## MgVO3 (space group Cmcm), Cd substituting for V, 1 in 8
hybrid DFT (HSE06) results
mean distance from the doped site to its nearest neighbour: 2.055 Å
change in volume per atom: -2.550 %